Simulation summary

a-La<sub>0.6</sub>Si<sub>0.4</sub>O<sub>1.7</sub>
functional: DFT (r2SCAN)
remark: a learned potential made the glass
calculated band gap including tail states: 4.401 eV

amorphous HfO2, interstitial N, mean over sites
functional: DFT (r2SCAN)
remark: the same calculation in HSE06 failed its lab check; a learned potential made the glass
donor level (+1/0) above E<sub>v</sub>: 1.68 eV
acceptor level (0/-1) above E<sub>v</sub>: 1.66 eV
double acceptor level (-1/-2) above E<sub>v</sub>: 2.52 eV
triple acceptor level (-2/-3) above E<sub>v</sub>: 1.85 eV
transition level (+1/-1) above E<sub>v</sub>: 1.67 eV
transition level (-1/-3) above E<sub>v</sub>: 2.18 eV

a-O<sub>0.6667</sub>Zr<sub>0.3333</sub>, point defect Pd<sub>Zr</sub>, site-to-site average
functional: hybrid DFT (HSE06)
remark: this method missed its lab check; a learned potential made the glass; often inside a band
-2 → -3 charge transition level above the valence band top, atoms fixed in the relaxed structure of charge state -2: 5.17 eV
E<sub>c</sub> − E<sub>vert</sub>(-2→-3): 0.04 eV

a-O<sub>0.4545</sub>Hf<sub>0.1818</sub>Si<sub>0.1818</sub>N<sub>0.1818</sub>, point defect C<sub>i</sub>, site-to-site average
functional: hybrid DFT (HSE06)
remark: this method missed its lab check in oxides; a learned potential made the glass
+1 → 0 charge transition level above the valence band top, atoms fixed in the relaxed structure of charge state +1: 3.64 eV
E<sub>c</sub> − E<sub>vert</sub>(+1→0): 0.74 eV
0 → +1 charge transition level above the valence band top, atoms fixed in the relaxed structure of charge state 0: 0.75 eV
E<sub>c</sub> − E<sub>vert</sub>(0→+1): 3.64 eV
-1 → 0 charge transition level above the valence band top, atoms fixed in the relaxed structure of charge state -1: 1.19 eV
E<sub>c</sub> − E<sub>vert</sub>(-1→0): 3.19 eV

a-Hf<sub>0.64</sub>Al<sub>0.29</sub>Zr<sub>0.07</sub>O<sub>1.855</sub>
functional: DFT (r2SCAN)
remark: a learned potential made the glass
static dielectric constant ε<sub>0</sub>: 17.667

amorphous Si66Al26Ba8 oxynitride with 34% N
functional: r2SCAN+rVV10
remark: a learned potential made the glass
density ρ: 3.00 g/cm3

a-HfLaO<sub>x</sub>N<sub>y</sub> (Hf:La = 60:40, O:N = 83:17)
functional: r2SCAN+rVV10
remark: a learned potential made the glass
average Hf Born effective charge Z*: 4.68 e
average La Born effective charge Z*: 4.25 e
average N Born effective charge Z*: -3.20 e
average O Born effective charge Z*: -2.63 e

amorphous Si78Sc22 oxynitride with 9% N
functional: DFT (r2SCAN)
remark: a learned potential made the glass
ΔE<sub>f</sub>: -2.858 eV/atom

a-Zn<sub>0.31</sub>Mg<sub>0.3</sub>In<sub>0.29</sub>Ga<sub>0.1</sub>O<sub>1.195</sub>
functional: r2SCAN+rVV10
remark: a learned potential made the glass
harmonic phonon specific heat at 100 K: 0.206 kJ/(kg K)
harmonic phonon specific heat at 150 K: 0.310 kJ/(kg K)
harmonic phonon specific heat at 200 K: 0.391 kJ/(kg K)
harmonic phonon specific heat at 250 K: 0.450 kJ/(kg K)
harmonic phonon specific heat at 300 K: 0.491 kJ/(kg K)
harmonic phonon specific heat at 400 K: 0.543 kJ/(kg K)

a-Ga<sub>22</sub>Sb<sub>6</sub>Te<sub>72</sub>
functional: r2SCAN+rVV10
remark: a learned potential made the glass
density ρ: 5.490 g/cm3
Young's modulus of elasticity: 22.189 GPa
average coordination number: 2.850
avg. bond length: 2.736 angstrom
energy of formation: -0.135 eV/atom

amorphous Si3N4, interstitial Cu
functional: hybrid DFT (HSE06)
remark: this method failed its lab check in oxides; a learned potential made the glass; the carrier often lies away from the defect
standard deviation of the (+2/+1) charge transition level above the VBM across sites: 0.21 eV

a-Ti<sub>0.45</sub>Hf<sub>0.31</sub>W<sub>0.15</sub>Ta<sub>0.09</sub>O<sub>2.195</sub>
functional: r2SCAN+rVV10
remark: a learned potential made the glass
300 K min. thermal conductivity (Cahill-Pohl): 0.91 W/(m K)
κ<sub>min</sub> (Cahill-Pohl, high-T limit): 1.0 W/(m K)
longitudinal sound speed c<sub>L</sub>: 4.65 km s⁻¹
S-wave velocity: 2.53 km s⁻¹